Formula	Symmetry	Method	ΔHf [eV per atom]
strontium calcium indium nitride (Sr2CaInN3)	No. 123	BEEF-vdW	-0.4